Calculated properties

- bare Mo(110) versus amorphous Si3N4 with 4.3 NH2 and 4.3 NH per nm², initial uptake of MoOF4 after the inhibitor aniline (100 Pa; a full layer wherever it stays), precursor at 10 Pa: transition-state theory on optB88-vdW//r2SCAN+rVV10 (no better than guessing on published processes) (remark: r2SCAN+rVV10 missed its lab check on sticking probabilities; first steps on ideal surfaces, not a film's selectivity; one patch of a glass that a learned potential made; the limits are for a further step that takes 1 s or no time; the slab has a lower form; this approach missed its lab check on selectivity) lower bound on the base-10 logarithm of the uptake rate on Mo(110) relative to Si₃N₄ at 250 °C -3.7, lower bound on the base-10 logarithm of the uptake rate on Mo(110) relative to Si₃N₄ at 400 °C -6.7, lower bound on the base-10 logarithm of the uptake rate on Mo(110) relative to Si₃N₄ at 550 °C -6.4, maximum log10 ratio of uptake rates, Mo(110) over Si₃N₄, at 250 °C (upper bound) 0.0, maximum log10 ratio of uptake rates, Mo(110) over Si₃N₄, at 400 °C (upper bound) -1.6, maximum log10 ratio of uptake rates, Mo(110) over Si₃N₄, at 550 °C (upper bound) -2.0